{"formula": "SOCl₂-adsorbed α-cristobalite SiO₂ (101) surface, 4.9 single silanol groups/nm²", "case": "adsorbed without dissociation, 0.61/nm²", "xc": "r²SCAN+rVV10", "shortest O-H···O hydrogen bond length, from surface H to acceptor O [angstrom]": 1.89, "largest change in sulfur-chlorine bond length on adsorption [angstrom]": -0.023, "largest change in sulfur-oxygen bond length on adsorption [angstrom]": 0.014}
{"formula": "reaction TaNI* → TaN* + I* on N-terminated ε-TaN(10-11)", "xc": "optB88-vdW//rev-vdW-DF2", "remark": "this method puts whole depositions too far uphill", "reaction energy for separately adsorbed reactants and products [eV]": -0.14}